First-principles data

Task: estimate the harmonic transition-state theory on optB88-vdW//rev-vdW-DF2 result for the reaction hfac* + N2H4* → Hhfac* + NH2NH* on Ir(111) (Hhfac: hexafluoroacetylacetone (enol), hfac: hexafluoroacetylacetonate) (remark: the same calculation in rev-vdW-DF2 missed its lab check on barriers; a lower minimum lies just before the saddle).
Answer: log10 of the forward rate constant in s⁻¹ (200 °C, per site at unit coverages) 13.0, log10 of the forward rate constant in s⁻¹ (300 °C, per site at unit coverages) 13.1 and log10 of the forward rate constant in s⁻¹ (400 °C, per site at unit coverages) 13.1

Q: What does harmonic transition-state theory on RPBE//rev-vdW-DF2 give for the reaction C2H5* → CH3CH* + H* on Ru(10-15)?
A: The log10 of the forward rate constant in s⁻¹ (200 °C) is 9.8, the log10 of the forward rate constant in s⁻¹ (300 °C) is 10.5, the log10 of the forward rate constant in s⁻¹ (400 °C) is 11.0 and the log10 of the backward rate constant in s⁻¹ (300 °C, per site at unit coverages) is 7.1.

Task: estimate the harmonic transition-state theory on rev-vdW-DF2 result for the reaction SiHBr3* → SiHBr2* + Br* on Si-terminated Mo3Si(110) (remark: this method missed its lab check on barriers; it probably has a faster way to split; DFT didn't follow the whole path).
Answer: log10 of the forward rate constant in s⁻¹ (200 °C) 12.3, log10 of the forward rate constant in s⁻¹ (300 °C) 12.3, log10 of the forward rate constant in s⁻¹ (400 °C) 12.3, log10 of the backward rate constant in s⁻¹ (300 °C, per site at unit coverages) 0.0 and log10 of the reaction probability per collision from the gas (300 °C) -0.1

Q: What does harmonic transition-state theory on rev-vdW-DF2 give for breakdown of Rh(CH2CHCH2)(CO)2 already adsorbed on rhodium (211) into Rh(CH2CHCH2)(CO)* and CO* (remark: this method missed its lab check on barriers)?
A: The log10 of the forward rate constant in s⁻¹ (200 °C) is 12.0, the log10 of the forward rate constant in s⁻¹ (300 °C) is 12.2, the log10 of the forward rate constant in s⁻¹ (400 °C) is 12.4, the log10 of the backward rate constant in s⁻¹ (300 °C, per site at unit coverages) is 8.5 and the log10 of the reaction probability per collision from the gas (300 °C) is 0.0.

Q: What does harmonic transition-state theory on r2SCAN+rVV10//rev-vdW-DF2 give for loss of a C atom from CNH* to the Mo(111) surface, leaving NH* + C* (remark: the same calculation in rev-vdW-DF2 missed its lab check on barriers)?
A: The log10 of the forward rate constant in s⁻¹ (200 °C) is 6.7, the log10 of the forward rate constant in s⁻¹ (300 °C) is 7.8, the log10 of the forward rate constant in s⁻¹ (400 °C) is 8.6 and the log10 of the backward rate constant in s⁻¹ (300 °C, per site at unit coverages) is 3.4.

Q: What does harmonic transition-state theory on r2SCAN+rVV10//rev-vdW-DF2 give for the reaction Ta(CH3OH)(CH3O)(NH)* → Ta(CH3O)(NH)* + CH3OH* on N-terminated ε-TaN(10-11) (remark: the same calculation in rev-vdW-DF2 missed its lab check on barriers)?
A: The log10 of the forward rate constant in s⁻¹ (200 °C) is 6.8, the log10 of the forward rate constant in s⁻¹ (300 °C) is 8.0, the log10 of the forward rate constant in s⁻¹ (400 °C) is 8.9 and the log10 of the backward rate constant in s⁻¹ (300 °C, per site at unit coverages) is 3.4.

Q: What does harmonic transition-state theory on rev-vdW-DF2 give for the surface dissociation step C2H2* + * → CHC* + H* on Al/Rh-terminated RhAl(110) (remark: this method missed its lab check on barriers)?
A: The log10 of the forward rate constant in s⁻¹ (200 °C) is -0.3, the log10 of the forward rate constant in s⁻¹ (300 °C) is 2.3, the log10 of the forward rate constant in s⁻¹ (400 °C) is 4.1, the log10 of the backward rate constant in s⁻¹ (300 °C, per site at unit coverages) is 4.6 and the log10 of the reaction probability per collision from the gas (300 °C) is 0.0.

Q: What does harmonic transition-state theory on RPBE//rev-vdW-DF2 give for the reaction Ni(CH3CH(CH2)NC(CH3)NCH(CH3)CH3)(iPr-amd)* → Ni(iPr-amd)* + CH3CH(CH2)NC(CH3)NCH(CH3)CH3* on Al/Ni-terminated NiAl(110) (iPr-amd: N,N'-diisopropylacetamidinate)?
A: The log10 of the forward rate constant in s⁻¹ (200 °C) is 12.8, the log10 of the forward rate constant in s⁻¹ (300 °C) is 12.8, the log10 of the forward rate constant in s⁻¹ (400 °C) is 12.9 and the log10 of the backward rate constant in s⁻¹ (300 °C, per site at unit coverages) is 2.2.

Task: estimate the harmonic transition-state theory on RPBE//rev-vdW-DF2 result for the reaction Al(CH3CH(CH2)CH3)2(Me-amd)* → Al(CH3CH(CH2)CH3)(Me-amd)* + CH3CH(CH2)CH3* on Al/Sc-terminated Al3Sc(111) (Me-amd: N,N'-dimethylacetamidinate) (remark: the reactant is unbound in this method, so this means little).
Answer: log10 of the forward rate constant in s⁻¹ (200 °C) 2.3, log10 of the forward rate constant in s⁻¹ (300 °C) 4.0 and log10 of the forward rate constant in s⁻¹ (400 °C) 5.3

Task: estimate the harmonic transition-state theory on optB88-vdW//rev-vdW-DF2 result for the reaction CH3NH2* → CH3NH* + H* on Si-terminated hexagonal MoSi2(10-11) (remark: the same calculation in rev-vdW-DF2 missed its lab check on barriers).
Answer: log10 of the forward rate constant in s⁻¹ (200 °C) 5.3, log10 of the forward rate constant in s⁻¹ (300 °C) 6.6, log10 of the forward rate constant in s⁻¹ (400 °C) 7.6, log10 of the backward rate constant in s⁻¹ (300 °C, per site at unit coverages) 0.8 and log10 of the reaction probability per collision from the gas (300 °C) -0.3

Q: What does harmonic transition-state theory on optB88-vdW//rev-vdW-DF2 give for the SiH2F2* → SiH2F* + F* step on the Si-terminated IrSi(011) slab (axes b < a < c) (remark: the same calculation in rev-vdW-DF2 missed its lab check on barriers; the path may rise further; only an estimate, as no saddle converged)?
A: The log10 of the forward rate constant in s⁻¹ (200 °C) is 5.4, the log10 of the forward rate constant in s⁻¹ (300 °C) is 6.5, the log10 of the forward rate constant in s⁻¹ (400 °C) is 7.2, the log10 of the backward rate constant in s⁻¹ (300 °C, per site at unit coverages) is -4.0 and the log10 of the reaction probability per collision from the gas (300 °C) is -6.0.

Task: estimate the harmonic transition-state theory on RPBE//rev-vdW-DF2 result for the reaction Ta(N(CH3)2)2* → Ta(N(CH3)2)* + N(CH3)2* on Si-terminated TaSi2(10-12).
Answer: log10 of the forward rate constant in s⁻¹ (200 °C) 7.8, log10 of the forward rate constant in s⁻¹ (300 °C) 8.8, log10 of the forward rate constant in s⁻¹ (400 °C) 9.4 and log10 of the backward rate constant in s⁻¹ (300 °C, per site at unit coverages) 8.5

Q: What does harmonic transition-state theory on rev-vdW-DF2 give for breakdown of CH3N(CH)NH2 already adsorbed on cobalt (0001) into CH3NCH* and NH2* (remark: this method missed its lab check on barriers)?
A: The log10 of the forward rate constant in s⁻¹ (200 °C) is 9.4, the log10 of the forward rate constant in s⁻¹ (300 °C) is 10.1, the log10 of the forward rate constant in s⁻¹ (400 °C) is 10.6 and the log10 of the backward rate constant in s⁻¹ (300 °C, per site at unit coverages) is -4.9.

Task: estimate the harmonic transition-state theory on optB88-vdW//rev-vdW-DF2 result for the CHNH* → HCN* + H* step on the Si-terminated PtSi(011) slab (axes b < a < c) (remark: the same calculation in rev-vdW-DF2 missed its lab check on barriers).
Answer: log10 of the forward rate constant in s⁻¹ (200 °C) 1.6, log10 of the forward rate constant in s⁻¹ (300 °C) 3.8, log10 of the forward rate constant in s⁻¹ (400 °C) 5.4 and log10 of the backward rate constant in s⁻¹ (300 °C, per site at unit coverages) 1.7

Q: What does harmonic transition-state theory on r2SCAN+rVV10//rev-vdW-DF2 give for the reaction CH3CH2CH2CH* → CH3CH2CH2C* + H* on Si-terminated C49-TiSi2(021) (axes a < c < b) (remark: the same calculation in rev-vdW-DF2 missed its lab check on barriers)?
A: The log10 of the forward rate constant in s⁻¹ (200 °C) is 6.5, the log10 of the forward rate constant in s⁻¹ (300 °C) is 7.6, the log10 of the forward rate constant in s⁻¹ (400 °C) is 8.4 and the log10 of the backward rate constant in s⁻¹ (300 °C, per site at unit coverages) is 2.7.

Q: What does harmonic transition-state theory on RPBE//rev-vdW-DF2 give for the surface dissociation step Ti(NH3)Br4* + * → Ti(NH3)Br3* + Br* on N/Ti-terminated TiN(100)?
A: The log10 of the forward rate constant in s⁻¹ (200 °C) is 5.4, the log10 of the forward rate constant in s⁻¹ (300 °C) is 6.6 and the log10 of the forward rate constant in s⁻¹ (400 °C) is 7.5.